| Compound | Symmetry | Method | Lowest optical phonon frequency at Γ (imaginary shown as negative) [cm⁻¹] |
|---|---|---|---|
| BPC2 | P2221 | DFT (PBEsol) | 373.7 |